Computed values

Crystal; Space group; System; Theory; Remark; ΔEf [eV]
trigonal Rh2Ru; P-3m1, no. 164; Va_Ru⁰, Ru-rich case, periodic cell with 27 atoms; HSE06 hybrid DFT; doubtful: it includes the strain energy of another functional's geometry; 2.18
NdH2O2Cl; P21/m; neutral O vacancy (site 1 of 2), 24-atom cell, from the pure elements; SCAN+rVV10; doubtful: it includes the strain energy of another functional's geometry; 4.38